Computed values

| Compound | Symmetry | Method | Remark | Result |
|---|---|---|---|---|
| EuAcAl3O7 | P2_1, #4 | r2SCAN meta-GGA | - | formation energy -3.42 eV per atom |
| perovskite mercury titanate | R-3c, #167 | r2SCAN meta-GGA | - | electron effective mass 0.47 electron masses |
| LiHoS2 | R-3m, #166 | GW (G₀W₀@r2SCAN) | 4f levels left out | theoretical band gap 3.62 eV |
| NaZnAsO4·2H2O | P-1 | r2SCAN meta-GGA | - | hole mass (at 17° from [110]) 10 m_e; hole mass (at 20° from [1−10]) 17 m_e; hole mass (at 6° from the normal to the ab plane) 39 m_e |
| FeNi2AuN | P4/mmm, #123 | r2SCAN meta-GGA | - | nearest neighbours (Ni–N) 1.92 Å; nearest neighbours (Fe–N) 1.93 Å; nearest neighbours (Fe–Au) 2.71 Å |
| RbHP2O6 | C2/c | r2SCAN meta-GGA | - | electron density of states mass 0.54 m_e; effective density of conduction states at 300 K 1e+19 per cm³; distance to the next conduction band 1.93 eV; hole mass 9.9 m_e; hole density of states mass 14 m_e; effective density of valence states at 300 K 1.4e+21 per cm³ |
| MnTi2Te6 | C2/m, #12 | r2SCAN+rVV10 | - | field gradient Vzz (Mn) 1.59 ×10²¹ V/m²; field gradient's asymmetry (Mn) 0.38; quadrupole coupling size (Mn) 12.7 MHz; highest NQR line (Mn) 3.71 MHz; field gradient Vzz (Ti) -2.09 ×10²¹ V/m²; field gradient's asymmetry (Ti) 0.48 |
| NiSc2TiO6 | R3, #146 | r2SCAN+U | - | elastic constant (C15) 1.7 GPa |
| CaMgZn | Pnma | r2SCAN meta-GGA | - | shear modulus 19.0 GPa; Young's modulus 48.8 GPa; Poisson ratio 0.29; density 2.93 g/cm³; hydrostatic bulk modulus 38.1 GPa; universal anisotropy index 1.9 |
| Ba2U3S8 | C2/m, #12 | r2SCAN+rVV10 | - | plasma frequency 0.39 eV; rms Fermi velocity 0.85 ×10⁵ m/s; resistivity times mean free path 308 ×10⁻¹⁶ Ω m²; lowest plasma frequency 0.04 eV; highest plasma frequency 0.60 eV; resistivity times mean free path along best axis 140 ×10⁻¹⁶ Ω m² |
| VF4 | C2/m | r2SCAN+U+rVV10 | - | other spins edge below the valence band top 2.02 eV; other spins edge above the conduction band bottom 0.72 eV |
| C14H19NO5S | P2_1, #4 | r2SCAN+rVV10 | - | energy above hull 194 meV/atom; cohesive energy 4.66 eV/atom; density 1.42 g/cm³ |
| ScHf4N4 | I4/m, #87 | r2SCAN meta-GGA | - | elastic constant (C16) 5.5 GPa |
| Ti2Ni2GeSb | I-42d, #122 | r2SCAN meta-GGA | - | field gradient Vzz (Ti) 0.57 ×10²¹ V/m²; field gradient's asymmetry (Ti) 0.64; quadrupole coupling size (Ti) 3.42 MHz; highest NQR line (Ti) 0.701 MHz; field gradient Vzz (Ni) -2.06 ×10²¹ V/m²; field gradient's asymmetry (Ni) 0.95 |
| TiV5Ga2 | P-4m2 | r2SCAN meta-GGA | - | electrons per atom (filled shells, Ga 4p) 2.8; band centre from the Fermi level (filled shells, Ga 4p) -2.79 eV |
| HgMn(SeCN)4 | I-4, #82 | r2SCAN meta-GGA | - | mean Bader charge (Hg) 0.46 e; mean Bader charge (Mn) 1.57 e; mean Bader charge (C) 0.78 e; mean Bader charge (N) -1.45 e; mean Bader charge (Se) 0.16 e |
| Ni5GeP2 | Immm, #71 | HSE06 hybrid DFT | - | theoretical band gap 0.00 eV |
| CH6N2OS | P2_1/c, #14 | r2SCAN+rVV10 | - | formation energy -0.48 eV per atom |
| Ti5WIn2 | I4/mmm, #139 | r2SCAN meta-GGA | - | log moment slope with log volume 1.17; hydrostatic bulk modulus 127 GPa |
| LaRu2 | P6_3/mmc, #194 | r2SCAN meta-GGA | - | bulk modulus 149 GPa |
| Sr3CoON2 | P4/mmm | HSE06 hybrid DFT | - | theoretical band gap 2.17 eV |
| PuTa6Cl18 | R-3, #148 | r2SCAN+U | - | volume 26.6 Å³ per atom |
| CaNi4O6 | Cmcm | r2SCAN+U | - | theoretical whole band gap of the insulating spin 2.40 eV |
| NASICON-type silver titanium phosphate | - | r2SCAN meta-GGA | - | electrons per atom (filled shells, O 2p) 5.0; band centre from the valence band top (filled shells, O 2p) -3.76 eV |
| NaSiBO4 | P6_3, #173 | r2SCAN meta-GGA | - | theoretical least direct gap 6.30 eV |
| Cs3US4 | P2/c | r2SCAN+rVV10 shifted to the HSE06 gap | - | refractive index at long wavelengths 2.08; electronic permittivity 4.34; refractive index at 589 nm 2.21; birefringence at long wavelengths 0.075; birefringence at 589 nm 0.114; onset of direct absorption at 1 per μm 2.92 eV |
| Y4MgAg2Au | R-3m | r2SCAN meta-GGA | metallic, and in good metals electrons carry most of the heat | bulk over shear modulus 2.57; longitudinal sound speed 3.90 km/s; transverse sound speed 1.97 km/s; mean sound speed 2.21 km/s; Debye temperature 227 K; minimum lattice thermal conductivity 0.52 W/(m K) |
| K3Cu2Br7 | I4/mmm, #139 | r2SCAN+U+rVV10 | - | reflectance (450 nm) 1 %; reflectance (550 nm) 5 %; reflectance (633 nm) 11 %; reflectance (650 nm) 18 % |
| Cu2Mg(PO4)2 | C2 | r2SCAN meta-GGA | - | electron mass (along b) 23 m_e; electron mass (at 3° from a) 47 m_e |
| Rb3PmSb2Te6 | C2/m, #12 | HSE06 hybrid DFT | 4f levels left out | theoretical band gap 1.94 eV |
| MgSn2Se4 | C2/m, #12 | r2SCAN+rVV10 | - | bulk over shear modulus 1.71; longitudinal sound speed 3.77 km/s; transverse sound speed 2.16 km/s; mean sound speed 2.40 km/s; Debye temperature 244 K; minimum lattice thermal conductivity 0.53 W/(m K) |
| Ba2NiPt3Sn4 | P-4m2, #115 | r2SCAN meta-GGA | - | mean Bader basin volume (Ba) 25.4 Å³; mean Bader basin volume (Ni) 18.0 Å³; mean Bader basin volume (Pt) 27.2 Å³; mean Bader basin volume (Sn) 22.0 Å³ |